First-principles data

With RPBE, we obtain for P at the coincidence interface of Mo(110) with Ti(0001) (one solute atom per 1.05 nm², matched at 15:14 surface cells, rotated by 0.4°, Ti strained by 1.4% and -0.6%) (remark: the same calculation in r2SCAN missed its lab check; an idealized interface, with no sites tried inside the Ti; the partner has distorted; the host has moments that may be an artifact) a Rice-Wang change in the work of separation per solute atom (negative if embrittling) (solute on the Mo fracture surface) of 0.08 eV.